transition-state theory on ωB97M-V//r2SCAN+rVV10 gives the reaction Mo(CO)6 → Mo(CO)5* + CO at a full inhibitor layer of 2,2,6,6-tetramethyl-3,5-heptanedione (enol) (bound by Hthd + OH* → C11H19O2* + H2O; 1.4 per nm²) on OH-terminated amorphous SiO2 (4.1 OH nm⁻²) (1.45 nm² periodic slab, gas held at 10 Pa) (remark: not checked against measurements; an unconfirmed saddle; one patch of a glass that a learned potential made; the reference layer relaxed to a lower form; the slab has a lower form; with estimated vibrations) a Arrhenius activation energy of the reaction from the adsorbed state (250 °C) of 1.59 eV, a log10 of the rate constant of the reaction from the adsorbed state in s⁻¹ (250 °C) of -3.2, a log10 of the reverse rate constant in s⁻¹ (250 °C) of 6.2 and a log10 of the reaction probability per collision (250 °C) of -14.5.